a learned potential, on slabs that it relaxed and DFT didn't run on NdNiSb2 (space group P4/nmm), face: (0 0 1) finished: mean surface energy γ of the equilibrium morphology (slabs relaxed by ML force field, not by DFT) = 1.11 J/m², Wulff area fraction of the main facet family from slabs relaxed with a machine-learning potential but not with DFT = 33 %, flatness of the Wulff polyhedron based on surface slabs relaxed only with a machine-learned force field = 1.09, Wulff shape elongation (MLIP-relaxed slabs, no DFT relaxation) = 1, equilibrium morphology sphericity (slabs optimised by ML potential, not by DFT) = 0.96, Wulff area fraction of {001} from slabs relaxed with a machine-learned potential and not with DFT = 4 %
a learned potential, on slabs that it relaxed and DFT didn't run on orthorhombic NaSi(CN2)N (space group Pca2_1) finished: mean surface energy γ of the equilibrium morphology (slabs relaxed by ML force field, not by DFT) = 0.71 J/m², Wulff area fraction of the main facet family from slabs relaxed with a machine-learning potential but not with DFT = 58 %, flatness of the Wulff polyhedron based on surface slabs relaxed only with a machine-learned force field = 2.47, Wulff shape elongation (MLIP-relaxed slabs, no DFT relaxation) = 1.26, equilibrium morphology sphericity (slabs optimised by ML potential, not by DFT) = 0.76
a learned potential, on slabs that it relaxed and DFT didn't run on Ca2PtGaC6 (space group P-6m2) finished: mean surface energy γ of the equilibrium morphology (slabs relaxed by ML force field, not by DFT) = 1.09 J/m², Wulff area fraction of the main facet family from slabs relaxed with a machine-learning potential but not with DFT = 53 %, flatness of the Wulff polyhedron based on surface slabs relaxed only with a machine-learned force field = 3.55, Wulff shape elongation (MLIP-relaxed slabs, no DFT relaxation) = 1, equilibrium morphology sphericity (slabs optimised by ML potential, not by DFT) = 0.72
a learned potential, on slabs that it relaxed and DFT didn't run on hexagonal Zr2TlN (space group P6_3/mmc) finished: mean surface energy γ of the equilibrium morphology (slabs relaxed by ML force field, not by DFT) = 1.88 J/m², Wulff area fraction of the main facet family from slabs relaxed with a machine-learning potential but not with DFT = 49 %, flatness of the Wulff polyhedron based on surface slabs relaxed only with a machine-learned force field = 1, Wulff shape elongation (MLIP-relaxed slabs, no DFT relaxation) = 1.16, equilibrium morphology sphericity (slabs optimised by ML potential, not by DFT) = 0.94
a learned potential, on slabs that it relaxed and DFT didn't run on CsZr2AsTe2 (space group P-3m1), face: (0 0 1) finished: mean surface energy γ of the equilibrium morphology (slabs relaxed by ML force field, not by DFT) = 0.48 J/m², Wulff area fraction of the main facet family from slabs relaxed with a machine-learning potential but not with DFT = 76 %, flatness of the Wulff polyhedron based on surface slabs relaxed only with a machine-learned force field = 1.21, Wulff shape elongation (MLIP-relaxed slabs, no DFT relaxation) = 1, equilibrium morphology sphericity (slabs optimised by ML potential, not by DFT) = 0.85, Wulff area fraction of {001} from slabs relaxed with a machine-learned potential and not with DFT = 20 %
a learned potential, on slabs that it relaxed and DFT didn't run on rhombohedral Ca2PI (space group R-3m) finished: mean surface energy γ of the equilibrium morphology (slabs relaxed by ML force field, not by DFT) = 0.51 J/m², Wulff area fraction of the main facet family from slabs relaxed with a machine-learning potential but not with DFT = 69 %, flatness of the Wulff polyhedron based on surface slabs relaxed only with a machine-learned force field = 1.42, Wulff shape elongation (MLIP-relaxed slabs, no DFT relaxation) = 1, equilibrium morphology sphericity (slabs optimised by ML potential, not by DFT) = 0.84
a learned potential, on slabs that it relaxed and DFT didn't run on trigonal EuAl2Ge2 (space group P-3m1) finished: mean surface energy γ of the equilibrium morphology (slabs relaxed by ML force field, not by DFT) = 0.77 J/m², Wulff area fraction of the main facet family from slabs relaxed with a machine-learning potential but not with DFT = 83 %, flatness of the Wulff polyhedron based on surface slabs relaxed only with a machine-learned force field = 1, Wulff shape elongation (MLIP-relaxed slabs, no DFT relaxation) = 1.13, equilibrium morphology sphericity (slabs optimised by ML potential, not by DFT) = 0.86
a learned potential, on slabs that it relaxed and DFT didn't run on orthorhombic Nd2Ni2In (space group Cmmm), face: (0 1 0) finished: mean surface energy γ of the equilibrium morphology (slabs relaxed by ML force field, not by DFT) = 1.32 J/m², Wulff area fraction of the main facet family from slabs relaxed with a machine-learning potential but not with DFT = 32 %, flatness of the Wulff polyhedron based on surface slabs relaxed only with a machine-learned force field = 1.02, Wulff shape elongation (MLIP-relaxed slabs, no DFT relaxation) = 1.03, equilibrium morphology sphericity (slabs optimised by ML potential, not by DFT) = 0.96, Wulff area fraction of {010} from slabs relaxed with a machine-learned potential and not with DFT = 8 %
a learned potential, on slabs that it relaxed and DFT didn't run on trigonal Na2ZrAs2 (space group P-3m1), face: (0 0 1) finished: mean surface energy γ of the equilibrium morphology (slabs relaxed by ML force field, not by DFT) = 0.33 J/m², Wulff area fraction of the main facet family from slabs relaxed with a machine-learning potential but not with DFT = 49 %, flatness of the Wulff polyhedron based on surface slabs relaxed only with a machine-learned force field = 2.1, Wulff shape elongation (MLIP-relaxed slabs, no DFT relaxation) = 1, equilibrium morphology sphericity (slabs optimised by ML potential, not by DFT) = 0.79, Wulff area fraction of {001} from slabs relaxed with a machine-learned potential and not with DFT = 49 %
a learned potential, on slabs that it relaxed and DFT didn't run on hexagonal SrGaC3 (space group P6/mmm) finished: mean surface energy γ of the equilibrium morphology (slabs relaxed by ML force field, not by DFT) = 1.14 J/m², Wulff area fraction of the main facet family from slabs relaxed with a machine-learning potential but not with DFT = 47 %, flatness of the Wulff polyhedron based on surface slabs relaxed only with a machine-learned force field = 2.95, Wulff shape elongation (MLIP-relaxed slabs, no DFT relaxation) = 1, equilibrium morphology sphericity (slabs optimised by ML potential, not by DFT) = 0.79
a learned potential, on slabs that it relaxed and DFT didn't run on trigonal LiY3Br2 (space group P-3m1), face: (0 0 1) finished: mean surface energy γ of the equilibrium morphology (slabs relaxed by ML force field, not by DFT) = 0.66 J/m², Wulff area fraction of the main facet family from slabs relaxed with a machine-learning potential but not with DFT = 32 %, flatness of the Wulff polyhedron based on surface slabs relaxed only with a machine-learned force field = 1.52, Wulff shape elongation (MLIP-relaxed slabs, no DFT relaxation) = 1, equilibrium morphology sphericity (slabs optimised by ML potential, not by DFT) = 0.91, Wulff area fraction of {001} from slabs relaxed with a machine-learned potential and not with DFT = 32 %
a learned potential, on slabs that it relaxed and DFT didn't run on trigonal SrGaGeH (space group P3m1), face: (0 0 1) finished: mean surface energy γ of the equilibrium morphology (slabs relaxed by ML force field, not by DFT) = 0.96 J/m², Wulff area fraction of the main facet family from slabs relaxed with a machine-learning potential but not with DFT = 23 %, flatness of the Wulff polyhedron based on surface slabs relaxed only with a machine-learned force field = 1.14, Wulff shape elongation (MLIP-relaxed slabs, no DFT relaxation) = 1, equilibrium morphology sphericity (slabs optimised by ML potential, not by DFT) = 0.95, Wulff area fraction of {001} from slabs relaxed with a machine-learned potential and not with DFT = 23 %
a learned potential, on slabs that it relaxed and DFT didn't run on trigonal Pt2Ga3 (space group P-3m1), face: (0 0 1) finished: mean surface energy γ of the equilibrium morphology (slabs relaxed by ML force field, not by DFT) = 1.31 J/m², Wulff area fraction of the main facet family from slabs relaxed with a machine-learning potential but not with DFT = 62 %, flatness of the Wulff polyhedron based on surface slabs relaxed only with a machine-learned force field = 1, Wulff shape elongation (MLIP-relaxed slabs, no DFT relaxation) = 1.07, equilibrium morphology sphericity (slabs optimised by ML potential, not by DFT) = 0.91, Wulff area fraction of {001} from slabs relaxed with a machine-learned potential and not with DFT = 7 %
a learned potential, on slabs that it relaxed and DFT didn't run on Y2O2ICl (space group P4mm), face: (0 0 1) finished: mean surface energy γ of the equilibrium morphology (slabs relaxed by ML force field, not by DFT) = 0.33 J/m², Wulff area fraction of the main facet family from slabs relaxed with a machine-learning potential but not with DFT = 76 %, flatness of the Wulff polyhedron based on surface slabs relaxed only with a machine-learned force field = 6.76, Wulff shape elongation (MLIP-relaxed slabs, no DFT relaxation) = 1, equilibrium morphology sphericity (slabs optimised by ML potential, not by DFT) = 0.55, Wulff area fraction of {001} from slabs relaxed with a machine-learned potential and not with DFT = 76 %
a learned potential, on slabs that it relaxed and DFT didn't run on tetragonal EuCo2P2 (space group I4/mmm), face: (0 0 1) finished: mean surface energy γ of the equilibrium morphology (slabs relaxed by ML force field, not by DFT) = 1.33 J/m², Wulff area fraction of the main facet family from slabs relaxed with a machine-learning potential but not with DFT = 44 %, flatness of the Wulff polyhedron based on surface slabs relaxed only with a machine-learned force field = 1.43, Wulff shape elongation (MLIP-relaxed slabs, no DFT relaxation) = 1, equilibrium morphology sphericity (slabs optimised by ML potential, not by DFT) = 0.93, Wulff area fraction of {001} from slabs relaxed with a machine-learned potential and not with DFT = 13 %
a learned potential, on slabs that it relaxed and DFT didn't run on orthorhombic LiNdO2 (space group Pnma) finished: mean surface energy γ of the equilibrium morphology (slabs relaxed by ML force field, not by DFT) = 1.14 J/m², Wulff area fraction of the main facet family from slabs relaxed with a machine-learning potential but not with DFT = 23 %, flatness of the Wulff polyhedron based on surface slabs relaxed only with a machine-learned force field = 1.12, Wulff shape elongation (MLIP-relaxed slabs, no DFT relaxation) = 1.15, equilibrium morphology sphericity (slabs optimised by ML potential, not by DFT) = 0.95